Simulation summary

Compound & Space group & Case & Method & Remark & Result \\
\hline
diamond cubic elemental silicon & No. 227 & lithium–zinc complex (Li$_\text{i}$–Zn$_\text{Si}$), spin magnetic moments of 1 and 0 μB in charge states 0 and -1, respectively & HISS & - & mass-weighted structural difference ΔQ = (Σ m$_i$ ΔR_i²)^½ between charge states 0 and -1 1.52 amu^½ Å; maximum displacement of any atom between the q = 0 and q = -1 geometries 0.13 Å \\
beta-Ga2O3 & C2/m & vacancy of O next to a vacancy of O, on the O site with 3 Ga neighbours at a mean 1.91 Å and the O site with 3 Ga neighbours at a mean 1.87 Å, net spin 1 μB at charge +3 and 0 μB at charge +2, in a metastable form at charge +3 & HSE06 & one charge is never the lowest (negative U); the pair isn't bound at some charges & mass-weighted structural difference ΔQ = (Σ m$_i$ ΔR_i²)^½ between charge states +3 and +2 4.54 amu^½ Å; maximum displacement of any atom between the q = +3 and q = +2 geometries 0.35 Å \\
4H-carborundum & No. 186 & tungsten in an interstitial position (W$_\text{i}$), spin magnetic moments of 0 and 1 μB in charge states +4 and +3, respectively & HISS & an unsure charge correction & mass-weighted structural difference ΔQ = (Σ m$_i$ ΔR_i²)^½ between charge states +4 and +3 2.51 amu^½ Å; maximum displacement of any atom between the q = +4 and q = +3 geometries 0.16 Å \\
quartz (silicon(IV) oxide) & No. 154 & hydrogen–gallium complex (H$_\text{i}$–Ga$_\text{Si}$), spin magnetic moments of 1 and 0 μB in charge states -1 and -2, respectively, metastable in charge state -1 & DD-r2SCAN & one charge is never the lowest (negative U); the pair isn't bound at some charges & mass-weighted structural difference ΔQ = (Σ m$_i$ ΔR_i²)^½ between charge states -1 and -2 4.44 amu^½ Å; maximum displacement of any atom between the q = -1 and q = -2 geometries 0.68 Å \\
wurtzite gallium mononitride & - & germanium at the nitrogen position (Ge$_\text{N}$), spin magnetic moments of 2 and 1 μB in charge states +1 and 0, respectively & HISS & - & mass-weighted structural difference ΔQ = (Σ m$_i$ ΔR_i²)^½ between charge states +1 and 0 1.68 amu^½ Å; maximum displacement of any atom between the q = +1 and q = 0 geometries 0.09 Å \\
monoclinic zirconium(IV) oxide & No. 14 & sulfur at the oxygen position (S$_\text{O}$), at the O site with 3 Zr neighbors (average distance 2.09 Å), spin moment 0 μB in the +4 charge state and 1 μB in the +3 charge state & HSE06 & it has rearranged away from the named sites; one charge is never the lowest (negative U) & mass-weighted structural difference ΔQ = (Σ m$_i$ ΔR_i²)^½ between charge states +4 and +3 4.91 amu^½ Å; maximum displacement of any atom between the q = +4 and q = +3 geometries 0.60 Å \\
cubic indium monophosphide & No. 216 & iridium at the indium position (Ir$_\text{In}$), spin magnetic moments of 0 and 1 μB in charge states +2 and +1, respectively & DD-r2SCAN & - & mass-weighted structural difference ΔQ = (Σ m$_i$ ΔR_i²)^½ between charge states +2 and +1 2.34 amu^½ Å; maximum displacement of any atom between the q = +2 and q = +1 geometries 0.11 Å \\
diamond-cubic Ge & Fd-3m & interstitial Mn, net spin 5 μB at charge +2 and 4 μB at charge +1 & DD-r2SCAN & - & mass-weighted structural difference ΔQ = (Σ m$_i$ ΔR_i²)^½ between charge states +2 and +1 1.70 amu^½ Å; maximum displacement of any atom between the q = +2 and q = +1 geometries 0.08 Å \\